Simulation summary

rVV10 predicts that Ga6Se5S (P3m1) has a calculated largest Eg near the Fermi energy of 0.380 eV and a calculated E_LUMO − E_HOMO of 0.380 eV.

PBEsol gives a substitutional Sb impurity at the Te site (Sb_Te) (next to 3 Be and 1 Zn) in BeZnTe2 (Pmn21) (sublattice concentration 1/16) a calculated largest Eg near the Fermi energy of 1.681 eV and a calculated E_LUMO − E_HOMO of 0.000 eV.

HSE06 gives a substitutional Ge impurity at the P site (Ge_P) in Y2VPO8 (I-4m2) (sublattice concentration 1/4) a calculated largest Eg near the Fermi energy of 4.139 eV, a calculated E_LUMO − E_HOMO of 0.591 eV, a net magnetic moment of the simulation cell (spin only) of 1 μB and a maximum spin magnetic moment on a single atom of 0.203 μB.

LAK gives a neutral Li interstitial (Li_i) in SiCl2 (silicon dichloride) (Pnma) (periodic cell with 24 atoms) a calculated largest Eg near the Fermi energy of 2.361 eV and a calculated E_LUMO − E_HOMO of 0.000 eV.